DFT results

At the r2SCAN level, the (10-11) surface plane of V2S3 (vanadium(III) sulfide) in R-3c (4.6 Å thick) shows a maximum local spin moment of 1.952 μ_B.
At the BEEF-vdW level, the (100) BaPdSn3 surface in I4mm (7.3 Å thick) (remark: doubtful: it includes the strain energy of another functional's geometry) shows a surface energy σ of 0.57 J m⁻².
According to r2SCAN+D3(BJ)-ATM+SOC, a 2D sheet of ordered PtS1.25Te0.75 in Pm (1-layer) (remark: doubtful) has a CBM depth below vacuum of 4.34 eV.
According to PBEsol, VCu2 in Cmcm has a density of states within about 0.4 eV of the Fermi energy of 0.945 states/eV per atom.
According to r2SCAN, a neutral Pd vacancy defect (VPd) in Zr2PdSb3 in P-4m2 (24 atoms per supercell) has a density of states within about 0.4 eV of the Fermi energy of 0.472 states/eV per atom.
According to r2SCAN, the (100) surface of Nb3W4Mo4 in C2/m (14.3 Å film) has a ⟨dNN⟩ of 2.672 angstrom, a slab thickness between the outermost nuclei of 12.71 angstrom and a min. internuclear distance of 2.563 angstrom.
At the HSE06+D3 level, Li2H6PtO6 in P-3 shows a cell volume per atom of 7.3 Å³ per atom.
At the PBEsol level, the (0001) TiZn6 surface in R-3m (20.7 Å thick) shows a surface energy σ of 1.20 J m⁻².
At the MACE-MPA-0 (machine-learned potential) level, Ti8Ni2CuAg in I4/mmm shows a compression modulus of 133 GPa.
At the PBEsol level, neutral antisite Ag on the In sublattice (AgIn) in Y3PtAuAgIn3 in P3 (27 atoms per supercell) (remark: doubtful) shows a density of states within about 0.4 eV of the Fermi energy of 0.478 states/eV per atom.
At the r2SCAN+rVV10 level, Co replacing Cu (CoCu) in CuHfP2 in P4/nmm (substituted fraction x = 1/8) shows a substitution energy of -0.47 eV.
At the PET-OMAD-S (machine-learned potential) level, a neutral Ti vacancy defect (VTi) (site 2 of 5) in Ti12PtIn3 in P4/mmm (32-atom supercell, referenced to the pure elements) shows a formation energy of 1.81 eV.
At the r2SCAN+SOC level, the (110) ScZrN2 surface in P4/mmm (6.8 Å thick) shows a surface energy σ of 1.53 J m⁻².
According to AM05, a neutral Ga-on-Al antisite (site 2 of 3) in Ga3Al3PAs5 in P1 (24-atom cell, from the pure elements) (remark: doubtful: it includes the strain energy of another functional's geometry) has a formation energy of 0.16 eV.
According to PBEsol, the (10-10) Ca3PtAl3Sn2 surface in P-62m (18.8 Å thick) has a WF of 3.35 eV.
According to HSEsol, Pt substituting for Ir in Mo3Ir in Pm-3n (1 in 8) has a density of states within about 0.4 eV of the Fermi energy of 0.868 states/eV per atom.